Simulation summary

PBE run on monoclinic ordered Ba0.5Sr1.5HgBi2 [Cm, monoclinic] (remark: doubtful: it includes the strain energy of another functional's geometry) finished: Ba2HgBi2–Sr2HgBi2 mixing energy (Ibam endmembers as reference) = 6.141 meV per atom